Computed values

At the DD-PBE0 on HSE06 geometries level, Mg on B's site next to N on B's site in h-BN (P63/mmc) (at the measured lattice, charge +2, spin 1/2, about C1 symmetry, nucleus: B with 3 N at 1.43 to 1.46 Å, 1.43 Å from the atom with the most spin) shows an isotropic ¹¹B hyperfine coupling a of -15.2 MHz, an axial ¹¹B hyperfine coupling b (A∥ = a + 2b) of 5.40 MHz, a quadrupole coupling eQVzz/h of ¹¹B of 3.69 MHz and a net spin on the atom (in its Voronoi cell) of 0.007 electrons.